Simulation summary

PBEsol gives the (110) L10 NiFe surface [P4/mmm] (5.2 Å thick film) a γ_surf of 2.75 J/m². r²SCAN+D4 predicts that monoclinic Zn8S4Se3Te [Pm] has an enthalpy of formation of -0.87 eV per atom.